Computed values

Crystal  Case  Theory  Remark  Binding energy per atom against isolated adatoms (positive if bound) [eV]  Energy to detach one atom as an isolated adatom [eV]  Energy per atom relative to the bulk metal [eV]  Binding energy per atom against free atoms (positive if bound) [eV]
Mg_3 on clean Ge(100)-p(2×2) with buckled dimers  minimum-energy configuration found, non-reacted with the surface  r2SCAN+rVV10  this method missed its lab check; may include a change of the surface itself; a much lower form may have been missed; the heaped form may be barely stable, or a saddle; the flat form isn't level  0.08  0.16  -0.20  2.01